Within r²SCAN, Sr2Pt4In3Ge (space group P-4m2) is found to have a formation energy of -0.77 eV per atom. Within r²SCAN, LaPdF6 (space group Fm-3m) is found to have a formation energy of -2.85 eV per atom. Within r²SCAN, Gd3Sc2S7 (space group Cm) is found to have a formation energy of -2.31 eV per atom. Pd7SbP2 (space group I4/mmm) was studied in r²SCAN, where its formation energy equals -0.47 eV per atom. Cr2Mn3C2 (space group C2/c) was studied in r²SCAN, where its formation energy equals 0.05 eV per atom. Cs4ZnO3 (space group P21/c) was studied in r2SCAN+rVV10, where its formation energy equals -1.42 eV per atom. CoPt2 (space group Immm) was studied in r²SCAN, where its formation energy equals -0.10 eV per atom. Within r²SCAN, CrNi6Au (space group P4/mmm) is found to have a formation energy of 0.07 eV per atom.